Computed values

Co2Ge (space group Fm-3m) | HSE06 (remark: doubtful) | spin polarization P close to the Fermi level -67.03 % | largest on-site spin moment 0.757 μ_B
Dy4Ni4BiSb3 (space group P-43m) | HSE06 | spin polarization P close to the Fermi level -93.26 % | largest on-site spin moment 5.185 μ_B
NiPdAg<sub>3</sub> (space group P2/m, no. 10), at 8 GPa | PBEsol (remark: doubtful) | spin polarization P close to the Fermi level -9.26 % | largest on-site spin moment 0.113 μ_B
NbFePbSrO<sub>6</sub> (space group F-43m, no. 216) | PBEsol (remark: not the ground state; doubtful: two programs disagree under PBEsol) | spin polarization P close to the Fermi level -2.73 % | largest on-site spin moment 3.712 μ_B | excess enthalpy over a mechanical mixture of Fm-3m Sr<sub>2</sub>FeNbO<sub>6</sub> and Fm-3m Pb<sub>2</sub>FeNbO<sub>6</sub> -0.107 meV atom⁻¹
VFeSb (space group P63/mmc) | WC (remark: doubtful) | spin polarization P close to the Fermi level 14.66 % | largest on-site spin moment 0.456 μ_B
Zn<sub>6</sub>CuMn (space group P4/mmm, no. 123), (001) in-plane biaxial strain of +2% | HSE06 (remark: doubtful) | spin polarization P close to the Fermi level -11.64 % | strain energy 1.998 meV atom⁻¹
Al<sub>2</sub>NiPtCo<sub>2</sub> (space group P-4m2, no. 115) | HSE06 (remark: doubtful) | spin polarization P close to the Fermi level -17.90 % | largest on-site spin moment 1.832 μ_B
NiPtIrZr (space group Pmmm, no. 47) | r2SCAN | spin polarization P close to the Fermi level -59.21 % | largest on-site spin moment 0.517 μ_B
CrAu<sub>2</sub>O<sub>2</sub> (space group P-3m1, no. 164), (0001) in-plane biaxial strain of +1% | r2SCAN | spin polarization P close to the Fermi level 85.00 % | largest on-site spin moment 2.436 μ_B | strain energy 2.306 meV atom⁻¹ | half-trace of the in-plane stress tensor (compression negative) 2.795 GPa
Pt<sub>2</sub>PdFe (space group P4/mmm, no. 123), uniaxial [110] strain of +1.5% | HSE06 (remark: doubtful) | spin polarization P close to the Fermi level -36.77 %
Li3IrO4 (space group Cmmm) | PBEsol (remark: not the ground state; doubtful: two programs disagree under PBEsol) | spin polarization P close to the Fermi level -32.51 %
WNi4 (space group R-3m) | AM05 | spin polarization P close to the Fermi level -53.56 % | largest on-site spin moment 0.519 μ_B
Ga<sub>2</sub>Mn<sub>2</sub>S<sub>5</sub> (space group P-3m1, no. 164) | optB88-vdW (remark: not the ground state) | spin polarization P close to the Fermi level 17.31 % | largest on-site spin moment 4.344 μ_B
Sc2Ni2Te (space group P-6m2), on the lattice of Y2Ni2Te | PBEsol | spin polarization P close to the Fermi level -2.63 % | largest on-site spin moment 0.051 μ_B
L21 GaNi<sub>2</sub>Hf, in the unit cell of TiNi<sub>2</sub>Ga | HSEsol | spin polarization P close to the Fermi level -0.32 % | largest on-site spin moment 0.172 μ_B
GaCo<sub>2</sub>Y<sub>3</sub> (space group P4/mmm, no. 123) | LDA (remark: doubtful) | spin polarization P close to the Fermi level 2.11 %
KErPo2 (space group P63/mmc) | r2SCAN | spin polarization P close to the Fermi level -80.69 % | largest on-site spin moment 2.704 μ_B
AlInEuGe<sub>2</sub> (space group P3m1, no. 156) | HSE06 | spin polarization P close to the Fermi level 34.07 % | Hill shear modulus 32.48 GPa | Young's modulus (Voigt–Reuss–Hill average) 80.81 GPa | c<sub>11</sub> 113.5 GPa | c<sub>12</sub> 37.36 GPa | c<sub>13</sub> 25.05 GPa
VTl<sub>2</sub>F<sub>6</sub> (space group Fm-3m, no. 225), uniaxial [111] strain of +0.8% | r2SCAN | spin polarization P close to the Fermi level 100 % | σ<sub>uniaxial</sub> (tensile > 0) 0.092 GPa
Nd<sub>3</sub>SiN (space group Pm-3m, no. 221) | PBEsol | spin polarization P close to the Fermi level 96.34 % | Hill shear modulus 44.32 GPa | Young's modulus (Voigt–Reuss–Hill average) 110.9 GPa | c<sub>11</sub> 157.0 GPa | c<sub>12</sub> 33.11 GPa | c<sub>44</sub> 35.34 GPa
spinel Ga<sub>2</sub>CuO<sub>4</sub> | r2SCAN | spin polarization P close to the Fermi level -97.25 % | largest on-site spin moment 0.659 μ_B
Au<sub>5</sub>Mo (space group Cmmm, no. 65) | r2SCAN (remark: not the ground state) | spin polarization P close to the Fermi level 8.37 % | largest on-site spin moment 2.566 μ_B
Au<sub>2</sub>Mo<sub>3</sub>V<sub>3</sub> (space group R32, no. 155) | r2SCAN | spin polarization P close to the Fermi level -5.27 % | largest on-site spin moment 1.018 μ_B
CrS2 (space group Pa-3) | r2SCAN (remark: doubtful) | spin polarization P close to the Fermi level 21.44 %
NiIrBa<sub>2</sub>O<sub>6</sub> (space group Fm-3m, no. 225), (001) in-plane biaxial strain of +2% | PBEsol | spin polarization P close to the Fermi level 40.69 % | largest on-site spin moment 1.655 μ_B
NiMo (space group P4/mmm, no. 123), in the unit cell of MoIr | HISS | spin polarization P close to the Fermi level 15.15 % | largest on-site spin moment 0.930 μ_B
CuNi<sub>7</sub> (space group Fm-3m, no. 225) | LDA | spin polarization P close to the Fermi level -67.88 % | largest on-site spin moment 0.566 μ_B
Mo<sub>2</sub>TiCN<sub>2</sub> (space group P3m1, no. 156) | BEEF-vdW | spin polarization P close to the Fermi level -19.40 % | largest on-site spin moment 0.235 μ_B
CaRuNiO6 (space group P312), on the lattice of BaRuNiO6 | HSE06 | spin polarization P close to the Fermi level 100 % | largest on-site spin moment 1.307 μ_B
Mo<sub>2</sub>VS<sub>3</sub>Se<sub>3</sub> (space group P3m1, no. 156) | TASK | spin polarization P close to the Fermi level 38.83 %
IrBaSiO<sub>6</sub> (space group P312, no. 149) | r2SCAN (remark: doubtful) | spin polarization P close to the Fermi level 64.06 %
SnCoMn<sub>2</sub> (space group F-43m, no. 216), (111) in-plane biaxial strain of -2% | optB88-vdW (remark: doubtful: the run may have ended in a false, metastable or unconverged electronic or spin state) | spin polarization P close to the Fermi level -56.50 % | largest on-site spin moment 3.195 μ_B